Ge3Si3N8 [R3] (-2.4% biaxial strain in the (10-10) plane) was studied in revPBE+D3(BJ), where its effective mass of electrons equals 0.43 m_0. monoclinic Ga5AlN6 [Cm, no. 8] ((010) in-plane biaxial strain of +2.4%) was studied in PBEsol, where its harmonic mean of the directional hole effective masses equals 0.379 m_0, its strain energy per atom equals 15.99 meV atom⁻¹ and its direction-averaged in-plane stress σip (positive for tension) equals 9.375 GPa.